First-principles data

rev-vdW-DF2 on r²SCAN+rVV10 geometries predicts that isolated Pt atom on a suspended pristine 1T-HfSe2 monolayer (remark: not checked against measurements) has a permeation barrier across the sheet, referenced to the lowest-energy site of 1.33 eV.
rev-vdW-DF2 on r²SCAN+rVV10 geometries predicts that a single Si atom on suspended single-layer h-BN containing a double vacancy (remark: r2SCAN+rVV10 missed the one such barrier measured; only between two bound sites, not for getting free; leaving the opening costs more; partly strain, at r2SCAN+rVV10's lattice constant) has a penetration barrier relative to the lowest-energy binding site of 0.66 eV.
HSE06+rVV10 on r²SCAN+rVV10 geometries predicts that one Ca atom on suspended single-layer 1H-MoSe2 containing one Mo vacancy (remark: not checked against measurements; leaving the opening costs more) has a permeation barrier across the sheet, referenced to the lowest-energy site of 2.22 eV.
rev-vdW-DF2 on r²SCAN+rVV10 geometries gives Mo single atom + 2 V_S2 (adjacent columns) in free-standing 1H-MoS2 monolayer (remark: not checked against measurements; leaving the opening costs more) a permeation barrier across the sheet, referenced to the lowest-energy site of 1.77 eV.